Simulation summary

Calculations on MnP-type MoAs ([001], [010] shear strain component = +6.75%) with rMS-RPBEl yield a density of states within about 0.2 eV of the Fermi level of 0.545 states/eV per atom.
With r²SCAN, we obtain for VPt₇ (Fm3̄m) (at a pressure of 4 GPa) (remark: doubtful) a magnetic moment of 0.22 μB per atom.
Calculations on Co₅Cu₂Ag₇ (P4/mmm) with MACE-MPA-0 (machine-learned potential) (remark: without LO-TO splitting) yield a highest zone-center phonon of 192 cm⁻¹.
Calculations on PtIr₂Si₂ (P3̄m1) with LDA (VWN) yield a density of states within about 0.2 eV of the Fermi level of 0.504 states/eV per atom.
With vdW-DF-cx, we obtain for CrIr₂Sn (Fm3̄m) a density of states within about 0.2 eV of the Fermi level of 0.715 states/eV per atom, a mean Fermi velocity of 2.265 10⁵ m/s, a spin polarisation near the Fermi level of 76.78 % and a largest spin moment on one atom of 2.912 μB.
Calculations on U2Rh2In (P4/mbm) with HSE06 (remark: doubtful: it includes the strain energy of another functional's geometry) yield a formation energy of -0.86 eV per atom.
With PET-MAD-S 1.6 (machine-learned potential), we obtain for VWMo₂Se₈ (Imm2) (remark: doubtful: it includes the strain energy of another functional's geometry) a formation energy of -0.73 eV per atom.
Calculations on BiSb3S3Te3 (Imm2) with r²SCAN yield a density of states within about 0.2 eV of the Fermi level of 0.533 states/eV per atom.